First-principles data

Within r2SCAN, Zr2V3Ni (No. 194) is found to have a heat of formation of -0.12 eV/atom.
Ba4IrBr4 (No. 12) was studied in r2SCAN+rVV10, where its heat of formation equals -1.76 eV/atom.
Ti4Co3Rh (No. 166) was studied in r2SCAN, where its heat of formation equals -0.51 eV/atom.
La2Pt2In (No. 65) was studied in r2SCAN, where its heat of formation equals -1.14 eV/atom.
ZrIr3 (P63/mmc) was studied in r2SCAN, where its heat of formation equals -0.74 eV/atom.
ZrVO4 (No. 14) was studied in r2SCAN+U, where its heat of formation equals -3.06 eV/atom.
Ca2MgRhO6 (P21/c) was studied in r2SCAN, where its heat of formation equals -2.20 eV/atom.
ScRh3C (No. 221) was studied in r2SCAN, where its heat of formation equals -0.55 eV/atom.
Within r2SCAN, LaNi2Al (No. 59) is found to have a heat of formation of -0.49 eV/atom.
Rb3Pa3TiS8 (R-3m) was studied in r2SCAN+rVV10, where its heat of formation equals -1.73 eV/atom.
Y2AcS4 (No. 63) was studied in r2SCAN, where its heat of formation equals -2.44 eV/atom.
Ca2MnN3 (Cmce) was studied in r2SCAN, where its heat of formation equals -0.98 eV/atom.
Within r2SCAN, FeRhCu (P4/nmm) is found to have a heat of formation of -0.08 eV/atom.
Within r2SCAN+rVV10, ReTeSCl4 (I-4) is found to have a heat of formation of -0.81 eV/atom.
MgMn2O4 (magnesium manganese(III) oxide) (No. 74) was studied in r2SCAN+U, where its heat of formation equals -2.31 eV/atom.
Within r2SCAN+U, CrNpF6 (No. 12) is found to have a heat of formation of -3.53 eV/atom.
Yb6Cl13 (No. 15) was studied in r2SCAN, where its heat of formation equals -2.66 eV/atom.
Ce4RuAt5 (C2/m) was studied in r2SCAN+rVV10, where its heat of formation equals -1.08 eV/atom.
Within r2SCAN, Nb6Mn5Ru (Immm) is found to have a heat of formation of -0.03 eV/atom.
Within r2SCAN+rVV10, BaAuSb (P63/mmc) is found to have a heat of formation of -1.06 eV/atom.
Within r2SCAN, Pd2Au5In (No. 55) is found to have a heat of formation of -0.23 eV/atom.
Within r2SCAN+rVV10, Rb2PbCd2Se4 (C2/m) is found to have a heat of formation of -0.98 eV/atom.
Within r2SCAN+U, K3Ca2MoO6 (No. 12) is found to have a heat of formation of -2.39 eV/atom.
Within r2SCAN, PdIn3Sn (No. 12) is found to have a heat of formation of -0.19 eV/atom.